Calculated properties

Within r2SCAN+SOC, a Si-on-Al substitution (Si_Al) (7-fold site) in Al3Cu2Sr (space group Cmcm) (sublattice concentration 1/12) is found to have an electronic density of states near the Fermi level (within about 0.4 eV) of 0.207 states/eV per atom.